Simulation summary

crystal, case, method, remark, result
ZrIr3 on AlN(0001), -, r²SCAN with HSE06 band edges, this method failed its lab check, φ_Bn 2.96 eV; φ_Bp 2.64 eV
VB₂/Cd₂SeTe (001), -, r²SCAN with HSE06 band edges, this method failed its lab check, φ_Bn -0.12 eV; φ_Bp 1.22 eV
single-layer MoSSe (S side down) in contact with Hf (101̄0), -, r²SCAN+rVV10 with HSE06 band edges, "the sheet didn't stay whole; this method failed a lab check: a barrier's change between two contacts, against spectra", φ_Bn 1.213 eV; φ_Bp 0.734 eV
hexagonal Cd (0001) contact on triclinic CaGe₂O₅ (101̄), -, r²SCAN+rVV10 with HSE06 band edges, this method failed a lab check: a barrier's change between two metals on one substrate, φ_Bn 2.09 eV; φ_Bp 2.58 eV
orthorhombic CuTe (001) contact on TiO₂ (112) [I4₁/amd], -, r²SCAN+rVV10 with HSE06 band edges, this method failed a lab check: a barrier's change between two metals on one substrate, φ_Bn 0.32 eV; φ_Bp 3.27 eV
I4/mmm VNi3(001) on Ibam SiS2(010), -, r²SCAN+rVV10 with HSE06 band edges, this method failed a lab check: a barrier's change between two metals on one substrate, φ_Bn 2.17 eV; φ_Bp 1.70 eV
Zr₂Cu/3C-SiC (001), -, r²SCAN with HSE06 band edges, this method failed its lab check, φ_Bn 0.13 eV; φ_Bp 2.09 eV
cubic TiC (100) contact on cubic CaF₂ (110), -, r²SCAN+rVV10 with HSE06 band edges, this method failed a lab check: a barrier's change between two metals on one substrate, φ_Bn 3.63 eV; φ_Bp 5.87 eV
"ScSi/Si (111), with interfacial P", -, r²SCAN with HSE06 band edges, this method failed its lab check, φ_Bn 0.38 eV; φ_Bp 0.74 eV
ZrMo₂/Ge (001), -, r²SCAN with HSE06 band edges, this method failed its lab check, φ_Bn 0.49 eV; φ_Bp 0.16 eV
NiAs₂/3C-SiC (001), -, r²SCAN with HSE06 band edges, this method failed its lab check, φ_Bn 0.61 eV; φ_Bp 1.61 eV
orthorhombic Mo₂C (010) contact on hexagonal ZnO (101̄0), -, r²SCAN+rVV10 with HSE06 band edges, this method failed a lab check: a barrier's change between two metals on one substrate, φ_Bn -0.10 eV; φ_Bp 2.62 eV
monolayer TiS3 on Pb(111), -, r²SCAN+rVV10 with HSE06 band edges, "this method failed a lab check: a barrier's change between two contacts, against spectra", φ_Bn 0.195 eV; φ_Bp 0.92 eV
"C49-TiSi2 on Si(001), with segregated Li", -, r²SCAN with HSE06 band edges, this method failed its lab check, φ_Bn 0.35 eV; φ_Bp 0.77 eV
tetragonal NbP (101) contact on cubic CdSe (110), -, r²SCAN+rVV10 with HSE06 band edges, this method failed a lab check: a barrier's change between two metals on one substrate, φ_Bn -0.32 eV; φ_Bp 1.71 eV
pyrite-type PdAs₂ (100) contact on tetragonal BaTiO₃ (210), -, r²SCAN+rVV10 with HSE06 band edges, this method failed a lab check: a barrier's change between two metals on one substrate, φ_Bn 0.28 eV; φ_Bp 3.00 eV
KCl (001) (rock salt type) with a Pt (001) overlayer, -, r²SCAN+rVV10 with HSE06 band edges, -, φ_Bn 3.53 eV
HfO₂ (210) (polar orthorhombic hafnia structure) with a RuAl (110) overlayer, -, r²SCAN+rVV10 with HSE06 band edges, -, φ_Bn 2.65 eV
VNi3 on ZnSe(001), -, r²SCAN with HSE06 band edges, this method failed its lab check, φ_Bn 1.20 eV; φ_Bp 1.09 eV
SnO₂ (110) (rutile type) with a TiN (001) overlayer, -, r²SCAN+rVV10 with HSE06 band edges, -, φ_Bn -0.87 eV
Sn-terminated SrSnO₃ (010) (orthorhombic perovskite type) with an Al (111) overlayer, -, r²SCAN+rVV10 with HSE06 band edges, -, φ_Bn 0.24 eV
Mo₂C/InAlP₂ (110), -, r²SCAN with HSE06 band edges, this method failed a lab check: a barrier's change between two contacts on one III–V crystal; this method failed a lab check: a barrier's change between two nitrides or other such compounds on Si or Ge, φ_Bn 0.83 eV; φ_Bp 1.40 eV
marcasite-type CuSe₂ (010) contact on cubic BaSnO₃ (110), -, r²SCAN+rVV10 with HSE06 band edges, this method failed a lab check: a barrier's change between two metals on one substrate, φ_Bn -0.14 eV; φ_Bp 2.72 eV
tetragonal TiH₂ (101) contact on tetragonal TmOI (001), -, r²SCAN+rVV10 with HSE06 band edges, this method failed a lab check: a barrier's change between two metals on one substrate; 4f levels left out, φ_Bn 0.88 eV; φ_Bp 3.14 eV
LaScO₃ (100) (orthorhombic perovskite type) with a CuZn (110) overlayer, -, r²SCAN+rVV10 with HSE06 band edges, -, φ_Bn 2.70 eV
Ni3Ge on InAlAs2(110), -, r²SCAN with HSE06 band edges, this method failed its lab check, φ_Bn 0.49 eV; φ_Bp 0.87 eV
PtSn₄/6H-SiC (0001), -, r²SCAN with HSE06 band edges, this method failed its lab check, φ_Bn 1.15 eV; φ_Bp 1.76 eV
ZrCu5 on F-terminated diamond(111), -, r²SCAN with HSE06 band edges, this method failed its lab check, φ_Bn 0.29 eV; φ_Bp 5.00 eV
Ni in place of Ti at the interface of C49-TiSi2(021) on Si(110), 1.19×10¹⁴ per cm², HSE06, another sort of site lies lower; a nearly equal site gives another shift; an idealized interface; the same calculation in r2SCAN failed its lab check, electron injection barrier at the contact 0.79 eV; barrier height for hole injection from the contact 0.36 eV
Pm-3m ZrRu(100) on Fm-3m MgO(100), -, r²SCAN+rVV10 with HSE06 band edges, this method failed a lab check: a barrier's change between two metals on one substrate, φ_Bn 3.12 eV; φ_Bp 3.58 eV
NbIr/ZnO (101̄0), -, r²SCAN with HSE06 band edges, this method failed its lab check, φ_Bn -0.14 eV; φ_Bp 2.64 eV
Ta₅B₆/GaP (001), -, r²SCAN with HSE06 band edges, this method failed its lab check, φ_Bn 1.12 eV; φ_Bp 1.11 eV